First-principles data

formula  space group  system  theory  remark  E_f [eV per atom]
CaNi₂As₂  No. 129  -  DFT-PBEsol  -  -0.71
RbAg₃Cl₆  No. 65  -  OFR2  doubtful: it includes the strain energy of another functional's geometry  -0.84
Y₂TaN₃O  No. 71  -  DFT (LDA)  doubtful: it includes the strain energy of another functional's geometry  -2.05
AgAuNiIn  No. 156  -  RPA@r2SCAN  doubtful: it includes the strain energy of another functional's geometry  0.11
TaMnRh₆  No. 123  -  mBEEF  doubtful: it includes the strain energy of another functional's geometry  -0.45
LiC2O2  C2/m  -  BLYP+D3  -  -1.23
Ba₆SbP₅  No. 157  -  DFT (r2SCAN)  -  -1.20
Ba₂NiPdO₆  No. 146  -  hybrid DFT (HSE06)  -  -1.35
BeSrCaFeO₆  No. 216  -  hybrid DFT (HSE06)  doubtful: it includes the strain energy of another functional's geometry  -1.17
Al₃SbAs₂  No. 164  P3̄m1 configuration, 17% heteroatomic pairs  DFT-PBEsol  -  -0.15
Li₂SrSe₂  No. 164  -  hybrid DFT (HSE06)  -  -1.73
PtPd₂Ge₄  No. 166  -  hybrid DFT (HSE06)  -  -0.39
CaSc₂FeSe₆  No. 148  -  WC  doubtful: it includes the strain energy of another functional's geometry  -1.16
LiNb3O8  P21/c  -  DFT (r2SCAN)  -  -2.87
Ni2PdSn2  P3m1  -  RPA@r2SCAN  -  -0.34
Pb4CdSe5  I4/mmm  -  revTPSS  -  -0.55
Zr₂FeRh  No. 65  -  DFT (r2SCAN)  -  -0.48
CuGa₂AsS₂  No. 119  -  PET-MAD-S 1.6 (machine-learned potential)  -  -0.60
Pb2ScBiO6  Fm-3m  -  MS2  doubtful: it includes the strain energy of another functional's geometry  -1.60
ordered Cs₀.₇₅Na₀.₂₅Te  No. 71  -  LAK  doubtful: it includes the strain energy of another functional's geometry  -0.96
MnFe₂Co  No. 139  -  SevenNet-l3i5 (machine-learned potential)  -  -0.03
BaScRhO6  P312  -  revTPSS  doubtful: it includes the strain energy of another functional's geometry  -1.69
MnGa₂  No. 123  -  optPBE-vdW  -  -0.15
CdScPdNi  No. 216  -  hybrid DFT (HSE06)  -  -0.57